First-principles data

Calculations on Ga2O2(SeO3) (P-1) with r²SCAN+rVV10 yield a mass density of 4.62 g/cm^3, an energy above the lowest-energy combination of other phases of 29 meV/atom and an atomisation energy per atom of 4.48 eV atom⁻¹.